Calculated properties

We ran r2SCAN+rVV10 on r2SCAN geometries on one impact of a neutral 15 eV Ar atom on GaN(0001), with three Cl for every four top Ga atoms (incident along the normal, aimed at a point 0.1 Å from the middle of the widest gap between the top atoms, on a line that passes 0.89 Å from Ga 0.1 Å below the top and 0.96 Å from N 0.7 Å below the top, slab at 0 K, at the moment of the greatest force on the projectile) (remark: not checked against measurements; one trajectory, not a mean) and found that its potential energy with respect to the substrate at rest and the projectile at infinite separation is 7.85 eV.

When one impact of a neutral 50 eV Ar atom on initially bare monoclinic HfO2(-111), after adding 10.7 HF per nm² (incident along the normal, on a line that passes 1.26 Å from H 0.3 Å below the top and 1.79 Å from F 0.2 Å below the top, slab at 0 K, at the moment of the greatest force on the projectile) is calculated with RPBE on r2SCAN geometries (remark: not checked against measurements; one trajectory, not a mean), the potential energy with respect to the substrate at rest and the projectile at infinite separation is 16.59 eV.

When one impact of a neutral 25 eV Ar atom on α-cristobalite SiO$_{2}$(101) with 4.9 Si–H groups/nm² (impinging normally, impact parameters 0.66 Å (H, 0.8 Å above the top) and 1.16 Å (Si, 0.5 Å below the top), slab 0 K, at the peak-force instant for the projectile) is calculated with PBEsol on r2SCAN geometries (remark: not checked against measurements; one trajectory, not a mean), the potential energy with respect to the substrate at rest and the projectile at infinite separation is 12.76 eV.

When one impact of a neutral 50 eV Ar atom on β-Si$_{3}$N$_{4}$(0001) with 6.0 NH$_{2}$ and 6.0 NH per nm², following addition of 5.3 HCl per nm² (incident normal to the surface, aimed at a point 0.1 Å from the highest Si atom, on a line 1.22 Å from H 4.1 Å above the top and 0.33 Å from H 3.1 Å above the top, slab at 0 K, at the time of maximum force acting on the projectile) is calculated with PBEsol on r2SCAN geometries (remark: not checked against measurements; one trajectory, not a mean), the potential energy with respect to the substrate at rest and the projectile at infinite separation is 9.56 eV.

When one impact of a neutral 25 eV O atom on two-dimensional MoS$_{2}$ monolayer (0° incidence along the surface normal, b = 1.44 Å and b = 1.89 Å for two top-layer S atoms, T$_{s}$ = 0 K, when the projectile feels the largest force) is calculated with r2SCAN (remark: not checked against measurements; one trajectory, not a mean), the potential energy with respect to the substrate at rest and the projectile at infinite separation is 4.13 eV.

We ran RPBE on r2SCAN geometries on one impact of a neutral 5 eV O atom on monolayer hexagonal BN (h-BN), freestanding (incident along the normal, on a line that passes 0.71 Å from B at the top and 0.73 Å from N at the top, slab at 0 K, at the moment of the greatest force on the projectile) (remark: not checked against measurements; one trajectory, not a mean) and found that its potential energy with respect to the substrate at rest and the projectile at infinite separation is 2.30 eV.

When one impact of a neutral 15 eV Ar atom on Mo(110), with half a layer of O in threefold hollows (2×1) (incident along the normal, aimed at a point 0.1 Å from the highest atom, which is O, on a line that passes 0.10 Å from O 1.1 Å above the top and 1.65 Å from Mo at the top, slab at 0 K, at the moment of the greatest force on the projectile) is calculated with r2SCAN (remark: not checked against measurements; one trajectory, not a mean), the potential energy with respect to the substrate at rest and the projectile at infinite separation is 6.95 eV.

We ran PBEsol on r2SCAN geometries on one impact of a neutral 35 eV Ar atom on two-dimensional WSe$_{2}$ monolayer (normal incidence, impact line 0.51 Å from a top Se atom and 1.48 Å from a W atom 1.7 Å below the top, slab at 0 K, at peak force on the projectile) (remark: not checked against measurements; one trajectory, not a mean) and found that its potential energy with respect to the substrate at rest and the projectile at infinite separation is 20.63 eV.

We ran PBEsol on r2SCAN geometries on one impact of a neutral 25 eV Ar atom on bare amorphous InGaZnO$_{4}$ (incidence along the surface normal, lateral distance 0.86 Å to the O atom 2.0 Å below the top and 1.02 Å to the Zn atom 2.0 Å below the top, slab temperature 0 K, at peak projectile force) (remark: not checked against measurements; one trajectory, not a mean; a learned potential made the glass) and found that its potential energy with respect to the substrate at rest and the projectile at infinite separation is 13.47 eV.

We ran RPBE on r2SCAN geometries on one impact of a neutral 50 eV Ar atom on p(2×2) buckled-dimer model of the bare Si$_{0.5}$Ge$_{0.5}$(100) surface (incident at 55° from the normal, on a line that passes 0.66 Å from Si 3.0 Å below the top and 1.91 Å from Si 1.8 Å below the top, slab at 0 K, at the moment of the greatest force on the projectile) (remark: not checked against measurements; one trajectory, not a mean) and found that its potential energy with respect to the substrate at rest and the projectile at infinite separation is 17.79 eV.

We ran r2SCAN on one impact of a neutral 50 eV Ar atom on Si(111) with one OH on each top-layer Si atom (0° incidence, line of flight 1.68 Å from O located 1.7 Å above the top and 1.72 Å from Si located at the top, surface temperature 0 K, at the frame of greatest force on the projectile) (remark: not checked against measurements; one trajectory, not a mean) and found that its potential energy with respect to the substrate at rest and the projectile at infinite separation is 26.69 eV.

When one impact of a neutral 35 eV Ar atom on rearranged form of amorphous Al2O3 with F (incident along the normal, on a line that passes 1.32 Å from F 0.7 Å above the top and 1.45 Å from Al 0.5 Å below the top, slab at 0 K, at the moment of the greatest force on the projectile) is calculated with r2SCAN (remark: not checked against measurements; one trajectory, not a mean; a learned potential made the glass), the potential energy with respect to the substrate at rest and the projectile at infinite separation is 10.70 eV.

We ran RPBE on r2SCAN geometries on one impact of a neutral 25 eV F atom on bare TiN(100) slab (normal incidence, impact line 1.08 Å from a top N atom and 1.12 Å from a Ti atom 0.2 Å below the top, slab at 0 K, at peak force on the projectile) (remark: not checked against measurements; one trajectory, not a mean) and found that its potential energy with respect to the substrate at rest and the projectile at infinite separation is 11.72 eV.

When one impact of a neutral 50 eV Ar atom on p(2×2) asymmetric-dimer model of clean Ge(100) (0° incidence, aimed 0.1 Å from the midpoint of the widest opening between the uppermost atoms, line of flight 1.88 Å from a Ge atom lying 1.6 Å beneath the top and 0.26 Å from another Ge atom lying 3.0 Å beneath the top, T$_{slab}$ = 0 K, at the force maximum on the projectile) is calculated with r2SCAN (remark: not checked against measurements; one trajectory, not a mean), the potential energy with respect to the substrate at rest and the projectile at infinite separation is 33.23 eV.

We ran r2SCAN+rVV10 on r2SCAN geometries on one impact of a neutral 25 eV Ar atom on Cl-covered W(110) (7.1 Cl nm⁻², added to the bare surface) (incident along the normal, aimed at a point 0.1 Å from the highest atom, which is Cl, on a line that passes 0.08 Å from Cl 1.9 Å above the top and 1.30 Å from W 0.1 Å below the top, slab at 0 K, at the moment of the greatest force on the projectile) (remark: not checked against measurements; one trajectory, not a mean) and found that its potential energy with respect to the substrate at rest and the projectile at infinite separation is 12.37 eV.